Computed values

GGA-PBEsol gives the V_Ta⁰ defect in Al1 Ba2 O6 Ta1 [P4/mmm, no. 123] (simulation box of 40 atoms) a net μ_spin per cell of 5.001 μB and a largest local magnetic moment (spin contribution) of 0.474 μB. GGA-PBE predicts that a slab cut parallel to the (0001) plane of Co (thickness ~10 Å, Pd replacing the outermost Co atoms) has a net magnetization of 1.09 μB/atom. GGA-PBEsol predicts that NbSb5O6 [I4/mmm] has a calculated VBM–CBM gap of 0.00 eV. MS2 gives Hf3TaS3Se5 [Pm] a calculated VBM–CBM gap of 0.00 eV. PBE0@PBE gives a neutral As vacancy in a sheet of BAs (32-atom cell) an IP of 5.84 eV. MS2 predicts that a (110)-oriented surface of antifluorite Li2Se [Fm-3m, no. 225] (thickness t = 17.0 Å) has an IP of 5.40 eV. GGA-PBE predicts that a (010)-oriented surface of Mo1 W3 [Cmmm, no. 65] (thickness t = 4.5 Å) has a mean NN distance of 2.595 Å, a slab thickness between the outermost nuclei of 2.118 Å and a minimum interatomic distance of 2.544 Å. GGA-PBEsol gives the V_Zr⁰ defect in Hf1 O4 Zr1 [P-4m2, no. 115] (simulation box of 24 atoms) a net μ_spin per cell of 4 μB and a largest local magnetic moment (spin contribution) of 0.750 μB. GGA-PBE gives Al4 Ti1 W1 [Amm2, no. 38] a mean atomic volume of 15.5 Å^3/atom. GGA-PBEsol predicts that a (311)-oriented surface of Cu (thickness t = 7.5 Å) has an electronic density of states near the Fermi level (within about 0.2 eV) of 0.339 states/eV per atom. BLYP predicts that In2AlPAs2 [Imm2] has an effective mass of electrons of 0.04 m_e. GGA-PBE predicts that a (010)-oriented surface of N5 Nb3 Ta2 [Amm2, no. 38] (thickness t = 14.8 Å) has a work function Φ of 4.48 eV.